Calculations on WO$_2$Cl on W(110) with r²SCAN+rVV10//rev-vdW-DF2 (remark: the same calculation in rev-vdW-DF2 missed its lab check) yield an adsorption energy (negative if bound) of -5.78 eV and a formation energy (against W(s), HCl(g), H2O(g) and H2(g)) of -3.78 eV.
Calculations on TiBr$_4$ on unpassivated C54-TiSi$_2$(001) (molecular adsorbate, areal density 0.64 nm⁻²) with optB88-vdW (remark: not checked against measurements; partly dissociated, with a bond stretched by over 18%; the thin slab distorts; the surface is metastable, as it has a lower form) yield an adsorption energy (negative if bound) of -4.57 eV.
With rev-vdW-DF2, we obtain for NiCp(NO) adsorbed on Ni/Si-terminated NiSi(111) (remark: this method missed its lab check) an adsorption energy (negative if bound) of -2.77 eV and a formation energy (against Ni(s), CH4(g), NH3(g), H2O(g) and H2(g)) of 6.42 eV.
With RPBE-D3//r²SCAN+rVV10, we obtain for SiCl4 adsorbed on Ge(110), with one H on each top Ge atom (coverage 0.74 per nm², intact) (remark: not checked against measurements) an adsorption energy (negative if bound) of -0.31 eV.
Calculations on AlH(CH3)Cl adsorbed on Al/Ir-terminated IrAl(110) with optB88-vdW//rev-vdW-DF2 (remark: the same calculation in rev-vdW-DF2 missed its lab check; a bond is so stretched that an adsorbate may be little more than its pieces) yield an adsorption energy (negative if bound) of -2.97 eV and a formation energy (against Al(s), CH4(g), HCl(g) and H2(g)) of -3.21 eV.
With rev-vdW-DF2, we obtain for Cu(hfac)2 adsorbed on Al-terminated θ-CuAl2(001) precovered with 15.9 Al per nm² (1.83 nm² cell, hfac: hexafluoroacetylacetonate) (remark: this method missed its lab check on clean surfaces; it may split as it lands) an adsorption energy (negative if bound) of -4.62 eV.
Calculations on AsH$_3$ adsorbed at the bare (100) facet of MgO (molecular adsorbate, areal density 0.71 nm⁻²) with ωB97M-V//r²SCAN+rVV10 (remark: not checked against measurements) yield an adsorption energy (negative if bound) of -0.33 eV.
With HSE06-D3//r²SCAN+rVV10, we obtain for XeF$_2$ on 4H-SiC(0001) terminated by one OH group per surface Si atom (molecular adsorbate, areal density 1.02 nm⁻²) (remark: not checked against measurements; an idealized termination) an adsorption energy (negative if bound) of -0.32 eV.